{"compound": "Zr2Cr3Si", "space_group": "P63/mmc", "method": "N12", "electronic density of states near the Fermi level (within about 0.4 eV) [states/eV per atom]": 0.942}
{"compound": "Cu2NiZnTe4", "space_group": "I-42m", "system": "chromium-on-copper substitution, 1 of 8 replaced", "method": "PBEsol", "electronic density of states near the Fermi level (within about 0.4 eV) [states/eV per atom]": 0.704, "spin polarization P close to the Fermi level [%]": 4.69, "largest local magnetic moment (spin contribution) [μ_B]": 3.016}
{"compound": "Pt2Sn3", "space_group": "P63/mmc", "method": "rev-vdW-DF2", "electronic density of states near the Fermi level (within about 0.4 eV) [states/eV per atom]": 0.349}
{"compound": "SrZn3", "space_group": "Pmmn", "system": "Mg substituting for Zn (site 1 of 2), 4.17% Mg", "method": "r2SCAN+SOC", "electronic density of states near the Fermi level (within about 0.4 eV) [states/eV per atom]": 0.442}
{"compound": "Ta2WVS8", "space_group": "Pmm2", "method": "r2SCAN+D3(BJ)", "electronic density of states near the Fermi level (within about 0.4 eV) [states/eV per atom]": 0.294, "spin polarization P close to the Fermi level [%]": -9.90, "largest local magnetic moment (spin contribution) [μ_B]": 1.416}
{"compound": "Fe6GaSi", "space_group": "P4/mmm", "system": "lithium-on-gallium substitution, 1 of 4 replaced", "method": "PBEsol", "electronic density of states near the Fermi level (within about 0.4 eV) [states/eV per atom]": 0.989, "spin polarization P close to the Fermi level [%]": -4.80, "total spin moment ms of the cell [μ_B]": 43.69, "largest local magnetic moment (spin contribution) [μ_B]": 2.473}
{"compound": "Au8Ga2Sb", "space_group": "C2/m", "method": "BEEF-vdW", "electronic density of states near the Fermi level (within about 0.4 eV) [states/eV per atom]": 0.297}
{"compound": "rock-salt NbC", "space_group": "Fm-3m", "system": "Cl substituting for C, 1 in 16", "method": "PBEsol", "electronic density of states near the Fermi level (within about 0.4 eV) [states/eV per atom]": 0.328}
{"compound": "ordered NbWS3.5Te0.5", "space_group": "P3m1", "method": "r2SCAN+D3(BJ)-ATM", "electronic density of states near the Fermi level (within about 0.4 eV) [states/eV per atom]": 0.428}
{"compound": "ordered SrAg2In1.5Al0.5", "space_group": "P-4m2", "system": "neutral antisite silver on the indium sublattice (4-fold site), supercell size: 30 atoms", "method": "r2SCAN+SOC", "electronic density of states near the Fermi level (within about 0.4 eV) [states/eV per atom]": 0.469}
{"compound": "ordered Hf1.5Ti2.5CN2", "space_group": "P1", "method": "r2SCAN+rVV10+SOC", "electronic density of states near the Fermi level (within about 0.4 eV) [states/eV per atom]": 0.339}
{"compound": "Ca3Pt2Rh2Ge4", "space_group": "Immm", "method": "r2SCAN+SOC", "electronic density of states near the Fermi level (within about 0.4 eV) [states/eV per atom]": 0.377}